DFT results

Task: estimate the LAK on r²SCAN geometries result for an O atom (bonded to 3 In and 1 Zn; 3.60 Å from the defect) at interstitial H (charge +1; as a hydroxyl; nearest metals In at 2.6 Å, In at 2.7 Å, Zn at 2.9 Å, In at 2.9 Å and In at 3.1 Å) in amorphous InGaZnO_x (In/Ga/Zn molar ratio 3/1/1) (remark: such values missed their lab check; a learned potential made the glass; the sign means little, as η is near 1).
Answer: ¹⁷O quadrupolar coupling constant C_Q 0.94 MHz

Q: What does HSE06 (partly with r²SCAN force constants) + T-matrix and Boltzmann transport give for substitutional Al on the Ga site in wurtzite gallium mononitride (P63mc) (defect conc. 1E20/cm³, charge 0) (remark: the same calculation in r2SCAN missed its lab check)?
A: The average defect scattering rate of 1 THz phonons from the force-constant difference alone is 0.00056 ns⁻¹, the average defect scattering rate of 1.5 THz phonons from the force-constant difference alone is 0.0029 ns⁻¹, the average defect scattering rate of 2 THz phonons from the force-constant difference alone is 0.010 ns⁻¹, the average defect scattering rate of 3 THz phonons from the force-constant difference alone is 0.074 ns⁻¹, the average defect scattering rate of 4 THz phonons from the force-constant difference alone is 0.53 ns⁻¹ and the average defect scattering rate of 6 THz phonons from the force-constant difference alone is 4.8 ns⁻¹.